We ran HSE on interstitial H in chalcopyrite copper gallium ditelluride (I-42d, #122) and found that its (+1/−1) transition level above the valence band is 0.58 eV and its (+1/−1) transition level below the conduction band is 0.81 eV.